crystal	symmetry	method	result
cubic ZrRb4Se4	P-43m	DFT-PBEsol	cell volume per atom 37 Å³/atom
tetragonal SnZnCu2O4	I-4	MACE-MPA-0 (machine-learned potential)	arithmetic mean of the Voigt and Reuss shear moduli 15.82 GPa; Hill-averaged Young's modulus 45.17 GPa; second-order elastic constant C11 111.2 GPa; second-order elastic constant C12 98.78 GPa; second-order elastic constant C13 97.48 GPa; second-order elastic constant C33 129.7 GPa